orthorhombic K2Li2ZrTe4 in C222 by PBEsol => effective mass of electrons 0.96 m₀
trigonal SrCu2Se2 in P-3m1 by PBEsol => effective mass of electrons 0.08 m₀
orthorhombic Ba3SrSbBr5 in Imm2 by PBEsol => effective mass of electrons 0.43 m₀
orthorhombic BeCd3Se2Te2 in Cmm2 by mTASK => effective mass of electrons 0.18 m₀
Li2ZnSnSeTe3 in Cm by optB88-vdW => effective mass of electrons 0.22 m₀
rhombohedral LiYSSe in R3m by PBEsol => effective mass of electrons 0.42 m₀
Sr2BiCl in R-3m by AM05 => effective mass of electrons 0.16 m₀
orthorhombic Au3PS4 in Pmn2_1 by r2SCAN (remark: doubtful: it relaxed to a cell whose proportions differ from the given one's by over 8%) => effective mass of electrons 1.26 m₀
Mg2Zn4S5Se in Pmm2 by r2SCAN => effective mass of electrons 0.29 m₀
monoclinic BaSr3Cd2Sb4 in Cm by r2SCAN => effective mass of electrons 0.17 m₀
MgZn3S2Te2 in Amm2 by SCAN+rVV10 => effective mass of electrons 0.17 m₀
CaAl4As4Se in R3m by PBEsol => effective mass of electrons 0.12 m₀
Na2AgTlCl6 in R3 by GAM => effective mass of electrons 0.59 m₀
Cs2CdGeS4 in I-4 by AM05 => effective mass of electrons 0.46 m₀
monoclinic Ca4PBiBr2 in P2/m by r2SCAN (remark: doubtful) => effective mass of electrons 0.41 m₀
monoclinic Sn2HfGeN4 in Cm by r2SCAN => effective mass of electrons 0.50 m₀